crystal & case & theory & remark & ΔE vs. AbBcA BaCcB stacking [meV per unit cell] \\
\hline
a bilayer of α-In2Se3-type Al2Se3 (fourfold side up) on α-In2Se3-type Al2Se3 (fourfold side down) midway between AbBcA BaCcB and AbBcA CbAaC stacking & sites lettered from the bottom, anions in capitals & HSE06-D3(BJ) on r²SCAN+rVV10 geometries & not checked against measurements; sensitive to the layer spacing, which this method didn't relax & 25.01 \\